Computed values

α-cristobalite SiO2(101) slab with 4.9 single Si–OH groups per square nanometer of surface, reaction O-H* + [Cu(iPr-amd)]2 → O-Cu2(iPr-amd)* + HiPr-amd (first ligand exchange; iPr-amd = N,N'-diisopropylacetamidinato), lateral cell size 1.63 nm²
functional: r²SCAN+rVV10
ε_HOMO of the starting slab relative to the vacuum level: -8.31 eV
E_LUMO − E_vac of the slab before reaction: -1.60 eV
change in the slab's outward dipole per supercell on going from the initial surface to the saddle point: 1.10 e Å